L12 Pt3Sn, +2% [111] uniaxial strain, lateral dimensions fixed / vdW-DF-cx / theoretical energy band gap: 0.0 eV